1. Sn3Ge2 (space group P4/mbm), (100) surface, 8.0 Å film: r2SCAN work function 4.23 eV
2. BiSe4Ta (space group Cm), ultrathin sheet, 2 layers: PBE+D3(BJ) work function 5.46 eV
3. WTiO4 (space group I-4m2), (100) surface, 5.8 Å film: PBEsol work function 4.17 eV
4. (10-10)-oriented 2H-LiNbS2 surface (space group P63/mmc), 11.5 Å film: PBEsol work function 4.63 eV
5. 1T-Se2Ti, ultrathin sheet, 4 layers: rev-vdW-DF2 work function 5.54 eV
6. (100)-oriented epsilon-Au3In surface, 7.1 Å film: PBE work function 4.73 eV
7. (010)-oriented Si4TaW surface (space group Cmmm), 4.0 Å film: r2SCAN+SOC work function 4.49 eV
8. hexagonal WSi2 (space group P6222), (0001) surface, 11.0 Å film: PBE work function 4.33 eV [measured: WSi2 (I4/mmm): work function = 4.7 eV (approximate mid-value of reported values)]
9. (100)-oriented Ag2As2Ba surface (space group I4/mmm), 6.7 Å film: PBEsol work function 3.61 eV
10. (110)-oriented full-Heusler Co2FeGe surface, 8.0 Å film: PBEsol work function 4.84 eV
11. (110)-oriented ordered Ta0.5Nb0.5N surface (space group Cmc21), 8.2 Å film: r2SCAN work function 2.97 eV
12. (101)-oriented AgTh2 surface (space group I4/mcm), 11.3 Å film: r2SCAN+SOC work function 3.27 eV
13. (001)-oriented orthorhombic MnP surface (space group Pnma), 5.9 Å film: PBE work function 5.05 eV
14. In, thin (111)-oriented layer, about 10 Å thick: LDA work function 4.09 eV
15. (111)-oriented L12 Ag3In surface, 12.2 Å film: r2SCAN+SOC work function 4.38 eV
16. HfTiSi2 (space group Pmc21), (010) surface, 5.1 Å film: PBE work function 4.12 eV
17. NbS4Se2Sn2 (space group Cm), ultrathin sheet, 1 layer: PBE+D3(BJ) (remark: doubtful) work function 5.54 eV
18. TaNi3 (space group Pmmn), (100) surface, 8.5 Å film: PBEsol work function 4.72 eV
19. VOCl, Se substituting for Cl in a sheet, 25% Se: revPBE (remark: doubtful) work function 5.23 eV
20. rock-salt InN (space group Fm-3m), (001) surface, 14.0 Å film: PBEsol (remark: doubtful) work function 4.29 eV
21. (110)-oriented C3Hf2Ti surface (space group I4/mmm), 6.8 Å film: r2SCAN work function 3.96 eV
22. Cu, thin (110)-oriented layer, about 8 Å thick, with Au for the outermost Cu: PBEsol work function 5.06 eV
23. TiFeB2 (space group Pmn21), (110) surface, 8.0 Å film: r2SCAN (remark: not the ground state; doubtful) work function 4.25 eV
24. (001)-oriented CrMoSi2 surface (space group P21), 14.1 Å film: r2SCAN+rVV10 work function 4.06 eV
25. TaP (space group P-6m2), (11-20) surface, 6.6 Å film: PBEsol work function 4.24 eV
26. CoGeNiSi, thin (001)-oriented layer, about 9 Å thick (on the ordered crystal's own axes), with Ru for the outermost Co: PBE work function 4.58 eV
27. PtSe2Te2Ti, Cl_Te (next to 3 Ti) in a sheet, 1 in 8: PBE (remark: doubtful) work function 5.10 eV
28. (010)-oriented Al2CuNi surface (space group Cm), 8.7 Å film: PBE work function 4.37 eV
29. (001)-oriented Co2Fe surface (space group I4/mmm), 5.3 Å film: LDA work function 4.45 eV
30. (001)-oriented CoGa2 surface (space group P4/mmm), 22.8 Å film: r2SCAN work function 4.26 eV
31. GeSSe5Sn2, In_Sn (next to 2 S and 4 Se) in a sheet, 7.14% In: PBE (remark: doubtful) work function 5.78 eV
32. (11-20)-oriented ordered Hf0.5Zr0.5N surface (space group P-6m2), 7.9 Å film: PBE work function 3.83 eV